First-principles data

Crystal  Space group  Case  Functional  Remark  Result
Ge  Fd-3m  in shear on (110) along [001], other stresses relaxed  HSE06 on r2SCAN geometries  on a coarse k-mesh that may miss the band edges  energy gap E$_g$ at the strain of maximum r2SCAN stress 0.00 eV
an antiparallel bilayer of PtS2 in AbC AcB stacking  -  sites lettered from the bottom, anions in capitals, doped by two symmetric gates, carriers at 300 K, atoms held fixed  rev-vdW-DF2  not checked against measurements  fraction of carriers in layer 1 from the bottom at a hole density of 3×10¹³ cm⁻² 0.54; fraction of carriers in layer 2 from the bottom at a hole density of 3×10¹³ cm⁻² 0.46; fraction of carriers in layer 1 from the bottom at a hole density of 1×10¹³ cm⁻² 0.54; fraction of carriers in layer 2 from the bottom at a hole density of 1×10¹³ cm⁻² 0.46; fraction of carriers in layer 1 from the bottom at a hole density of 0.3×10¹³ cm⁻² 0.54; fraction of carriers in layer 2 from the bottom at a hole density of 0.3×10¹³ cm⁻² 0.46
Au  Fm-3m  in shear on (111) along [11-2], other stresses relaxed  RPBE  so low a stress is rough, and there may be a later peak  τ$_{true}$ at shear strain γ = 1.4% 0.15 GPa; τ$_{true}$ at shear strain γ = 3.5% 0.33 GPa; τ$_{true}$ at shear strain γ = 7% 0.48 GPa; τ$_{true}$ at shear strain γ = 8.8% 0.51 GPa; τ$_{true}$ at shear strain γ = 10.5% 0.50 GPa; τ$_{true}$ at shear strain γ = 14% 0.45 GPa
clean Ir(111) surface  -  C atom (bonded to H and 2 C, and to Ir of the surface; C-C 1.48 to 1.52 Å, C-surface Ir 2.12 Å; one of 3 alike) of intact adsorbed CpH, adsorbed at a surface density of 0.98 × 10¹⁴ per cm²  r2SCAN+rVV10  -  internuclear distance of the carbon-hydrogen bond 1.09 Å; z − z(top heavy atom of the adsorbate-free surface) 2.1 Å
wurtzite AlN with B on 16.7% of the cation sites  -  (0001) film at +1% biaxial strain, one quasi-random Al40B8N48 cell  r2SCAN+rVV10  -  ρ 3.283 g/cc; effective polar phonon frequency perpendicular to c 625 cm-1; effective polar-mode frequency along the c-axis 612 cm-1
free-standing (110) film of 10 cation layers cut from zinc blende (F-43m) AlN  -  hkl for a 4.4 × 4.4 × 4.4 Å cell, 2×2 in-plane cell, +3 HF per face per 54 Å²  LDA on r2SCAN+rVV10 geometries  not checked against measurements; sensitive to the arrangement of H  absolute difference in E$_{vac}$ between the top and bottom surfaces 0.00 eV
gas-phase dissociative ionization e⁻ + OsMe4 → OsMe3⁺ + CH3 + 2 e⁻  -  -  B2GP-PLYP-D3(BJ)//ωB97X-D3(BJ)  not checked against measurements  thermochemical threshold at 0 K 10.12 eV
an O vacancy in amorphous InGaZnO4 of low density (5.24 g/cm³)  -  mean over 4 sites with 1 In + 1 Ga + 1 Zn around the O site  HSE06  a learned potential made the glass; not checked against measurements; the RPA puts such levels lower in energy  (0/+2) charge transition level below the CBM 0.60 eV; depth of the ε(+2/0) transition level below the CBM, after any downhill hop at each charge 0.24 eV; ε(+2/0) referenced downward from E$_{CBM}$, both charge states constrained to one site 0.60 eV
zinc-blende GaAs  F-43m  interstitial Ni, neutral, 1e20 defects/cm³  HSE06 (partly with r2SCAN force constants) + T-matrix and Boltzmann transport  the same calculation in r2SCAN missed its lab check  lattice thermal conductivity κ$_L$ at 300 K with the defect modeled as a massless force-constant perturbation 32.3 W/mK
amorphous In-Ga oxide (In:Ga = 3:1)  -  O atom (neighbours In at 2.04 Å (which has 6 O), In at 2.09 Å (5 O), In at 2.13 Å (6 O); 3.0 Å from the defect) at an O vacancy (charge +1; the missing O was bonded to 1 In and 2 Ga; nearest metals Ga at 1.7 Å, Ga at 2.2 Å, In at 2.2 Å, In at 3.2 Å and Ga at 3.2 Å)  HSE06 on r2SCAN geometries  not checked against measurements; a learned potential made the glass; this form is never the stable one in HSE06  one-third of the trace of the ¹⁷O hyperfine tensor -30.9 MHz; principal ¹⁷O hyperfine coupling constant of smallest magnitude -21.9 MHz; ¹⁷O hyperfine coupling A$_{yy}$ (intermediate-magnitude principal value) -22.0 MHz; largest-magnitude ¹⁷O A-tensor principal component -48.7 MHz
amorphous Ga2O3  -  H atom (neighbours Ga at 1.52 Å (which has 4 O); nearest O at 2.35 and 2.52 Å) at an O vacancy holding one H (charge 0; as H on metal; the missing O was bonded to 3 Ga; nearest metals Ga at 1.8 Å, Ga at 1.8 Å, Ga at 2.5 Å, Ga at 3.1 Å and Ga at 3.4 Å)  HSE06 on r2SCAN geometries  not checked against measurements; a learned potential made the glass; this form is never the stable one in HSE06  A$_{iso}$(¹H) 24.9 MHz; ¹H hyperfine coupling tensor principal component (smallest in magnitude) 22.5 MHz; middle eigenvalue of the ¹H hyperfine matrix (ordered by magnitude) 23.5 MHz; largest-magnitude eigenvalue of the ¹H hyperfine matrix 28.7 MHz
an isolated pair of neutral Be and Si atoms  -  lowest electronic state found, relative to the separate atoms  scalar-relativistic r2SCAN  not checked against measurements  E$_{int}$ at R = 0.6 Å 111.2 eV; E$_{int}$ at R = 0.7 Å 68.72 eV; E$_{int}$ at R = 0.8 Å 45.07 eV; E$_{int}$ at R = 0.9 Å 31.02 eV; E$_{int}$ at R = 1 Å 22.00 eV; E$_{int}$ at R = 1.1 Å 15.77 eV